Computed values

TcClF3 (space group Pc, #7) by r²SCAN+rVV10 -> calculated smallest direct gap 0.65 eV
GdSc3O6 (space group Ia-3, #206) by r²SCAN (remark: the magnetic order is undecided) -> magnetic moment 0.70 μ_B/atom
Ru2P2Se (space group P-3m1) by r²SCAN+rVV10 -> magnetic moment 0.00 μ_B/atom
V3Fe3Sn4 (space group R3m) by r²SCAN -> formation energy from the elements 0.03 eV atom⁻¹
VMo2MnB8 (space group R3m, #160) by r²SCAN -> formation energy from the elements -0.49 eV atom⁻¹
CuSnP (space group P-3m1, #164) by r²SCAN+rVV10 -> formation energy from the elements -0.04 eV atom⁻¹
Ni5Si3 (space group P63/mcm) by r²SCAN -> atomic volume 11.1 Å³ per atom
YMn2Co2Ga2Ge2 (space group I4mm, #107) by r²SCAN -> atomic volume 15.4 Å³ per atom
Au5SbS4 (space group Pbcm) by r²SCAN+rVV10 -> calculated smallest direct gap 1.06 eV
Hf2Ni5N (space group Pmmm) by r²SCAN (remark: the magnetic order is undecided) -> highest magnetic moment on any atom 0.05 Bohr magnetons, saturation magnetic polarisation Js 0.01 T, Fermi-level spin polarization magnitude 4 %, energy advantage of parallel spin alignment over the best alternative arrangement 0.0 meV per magnetic atom
Mn2Sc2S5 (space group Cm, #8) by r²SCAN+rVV10 -> formation energy from the elements -1.71 eV atom⁻¹
titanium diselenide (TiSe2) (space group R-3m, #166), element: Mg by the filling of voids (a learned potential's choice of filling) -> magnesium uptake in atoms per formula unit 1
Fe3MoO6 (space group P-1) by r²SCAN+U -> modulus of rigidity (G) 79 GPa, Young's modulus 210 GPa
Ca5Sb3 (space group P63/mcm), (10-10) surface by r²SCAN+rVV10 -> surface energy σ 0.79 J/m²
hafnium nitride (HfN) (space group P63/mmc, #194) by r²SCAN -> modulus of rigidity (G) 190 GPa, Young's modulus 463 GPa; vs observed: HfN (cubic, Fm-3m): shear modulus 202 GPa; HfN (rock salt, Fm-3m): Young's modulus 498 GPa (orientation average from single-crystal elastic constants)
Ag3RhHfO5 (space group Cmc21, #36) by r²SCAN -> ρ_calc 8.20 g cm⁻³, energy above the convex hull of competing phases 68 meV per atom, cohesion energy 4.87 eV atom⁻¹
YBiCoS5 (space group Pmn21) by r²SCAN+rVV10 -> formation energy from the elements -0.94 eV atom⁻¹
Zn3O (space group P2221, #17) by r²SCAN -> ρ_calc 6.75 g cm⁻³, energy above the convex hull of competing phases 38 meV per atom, cohesion energy 2.59 eV atom⁻¹, D(EF) 0.10 per eV per atom
RuSb (space group Pnma, #62) by r²SCAN -> formation energy from the elements -0.15 eV atom⁻¹
MnRuO3 (space group R-3, #148) by r²SCAN+U -> highest magnetic moment on any atom 3.93 Bohr magnetons, saturation magnetic polarisation Js 0.64 T
Mn2N3 (space group Cmc21, #36) by r²SCAN -> formation energy from the elements 0.02 eV atom⁻¹
Mg2TaN3 (space group Fddd), (010) surface by r²SCAN -> surface energy σ 1.23 J/m²
MgNiF5 (space group C2/c, #15) by r²SCAN (remark: the magnetic order is undecided) -> magnetic moment 0.14 μ_B/atom
SrMn3O4 (space group P-43m, #215), (110)-oriented surface by r²SCAN -> surface energy σ 0.59 J/m²